Computed values

Compound & Space group & Theory & Remark & Magnetic moment per atom [μ_B/atom] \\
\hline
RbCrCl3 & C2/c & r2SCAN & - & 0.00 \\
Au$_{3}$Ho$_{3}$Sb$_{4}$ & I$\bar{4}$3d & PBE & 4f moments left out & 0.00 \\
NbY$_{2}$LiO$_{6}$ & P2$_{1}$/c & r2SCAN & - & 0.00 \\
CoRbO$_{2}$ & P2$_{1}$/c & r2SCAN+U & - & 0.00 \\
niobium tetraiodide & C2/m & r2SCAN+D4 & - & 0.00 \\
PtCa$_{3}$SrO$_{6}$ & R$\bar{3}$c & r2SCAN & - & 0.00 \\
potassium hexafluorochromate(IV) & P$\bar{3}$m1 & r2SCAN+rVV10 & the magnetic order is undecided & 0.22 \\
NiTcF6 & P-31c & r2SCAN+U & - & 0.12 \\
MnCrNa$_{2}$As$_{2}$ & Pccm & r2SCAN & - & 0.00 \\
HgTl$_{2}$Te$_{4}$ & I$\bar{4}$ & r2SCAN+rVV10 & - & 0.00 \\
FeCrWO6 & P-421m & PBE+U & - & 0.00 \\
InCsO$_{2}$ & R$\bar{3}$m & r2SCAN+rVV10 & - & 0.00 \\
Pb4SnTe5 & R-3m & r2SCAN+rVV10 & - & 0.00 \\
double perovskite BiYBa$_{2}$O$_{6}$ & - & r2SCAN & - & 0.00 \\
ZnMnO2 & Cm & r2SCAN+U & - & 0.00 \\
AuBaBO$_{3}$ & C2/c & r2SCAN & - & 0.00 \\
AuBaSi & P6$_{3}$/mmc & r2SCAN & - & 0.00 \\
HfBaTe$_{3}$ & P6$_{3}$/mmc & r2SCAN+rVV10 & - & 0.00 \\
ScLiSe$_{2}$ & Imma & r2SCAN+D4 & - & 0.00 \\
Pd$_{3}$Sr$_{2}$O$_{8}$ & R$\bar{3}$m & PBE & - & 0.00 \\
Ca2EuN2 & P-3m1 & r2SCAN & the magnetic order is undecided & 1.40 \\
HfZrS4 & P2/m & r2SCAN+rVV10 & - & 0.00 \\
AlUSi & P6/mmm & r2SCAN & - & 0.00 \\
NiTiAs & P4/nmm & r2SCAN & - & 0.00 \\
MnW2O7 & R-3 & r2SCAN & - & 0.00 \\
ZrICl & R3m & r2SCAN & - & 0.00 \\
Mn$_{4}$Ba$_{2}$GeP$_{3}$ & P4mm & r2SCAN & - & 0.00 \\
Fe$_{3}$Ca$_{4}$O$_{9}$ & Cm & r2SCAN & - & 0.00 \\
MnTe2 & I41/amd & r2SCAN & - & 1.12 \\
PdAu2Bi3 & Cmcm & r2SCAN & - & 0.00 \\
LiN & Pmmm & r2SCAN & - & 0.00 \\
Ir$_{2}$Ni & P4/mmm & r2SCAN & - & 0.25 \\